cubic CuAl in Pm$\bar{3}$m, no spin
functional: r2SCAN
formation energy from the elements: -0.17 eV per atom
experiment: CuAl (C2/m): formation enthalpy = -9.8 kcal/mol, or -0.212 eV/atom (298 K)

orthorhombic TiGe in Cmcm
functional: r2SCAN+rVV10
modulus of elasticity in shear: 71 GPa
Young modulus: 182 GPa